Computed values

## MgGaO(BO3) (Pnma), (210) surface, ending in 4 O over B, from the bulk band edges
HSE06 results
ionization energy: 7.5 eV

## Gd2Mo3O12 (P-421m), neutral Mo vacancy, site 4e at 0.21 0.71 0.64, Mo-rich
r2SCAN results
defect formation energy: 11.6 eV

## Bi2Se (P-3m1)
r2SCAN+rVV10 results
formation energy: -0.2 eV atom⁻¹

## orthorhombic La<sub>3</sub>BO<sub>3</sub>N<sub>2</sub> (Pnma, No. 62), beryllium at the boron position
DD-RSH-CAM results
(-/0) defect level above the top of the valence band: 1.13 eV
(-/0) defect level below the bottom of the conduction band: 1.56 eV

## (10-12)-oriented trigonal LaScPt<sub>2</sub>Si<sub>2</sub> surface (P-3m1, No. 164), outermost layer Si, subsurface Pt
r2SCAN results
Si surface-atom displacement along the outward normal, referenced to the slab center: -0.23 Å

## orthorhombic beryllium silicon nitride, nitrogen interstitial
r2SCAN with HSE06 band edges results
(3-/-) defect level above the top of the valence band: 5.54 eV
(3-/-) defect level below the bottom of the conduction band: 0.96 eV

## ZnInGeAs3 (Cm), Li on Zn's site, in the growth that favours it most
r2SCAN+rVV10 with HSE06 band edges results
defect formation energy E^f for a mid-gap Fermi level: 0.57 eV

## monoclinic ordered In<sub>0.125</sub>Ga<sub>0.875</sub>N (Cm, No. 8), gallium-site vacancy, site 2a at 0.09 0 0.67
HSE06 results
remark: further charges may be stable
(2-/-) defect level above the top of the valence band: 1.54 eV
(2-/-) defect level below the bottom of the conduction band: 1.15 eV
(3-/2-) defect level above the top of the valence band: 2.09 eV
(3-/2-) defect level below the bottom of the conduction band: 0.60 eV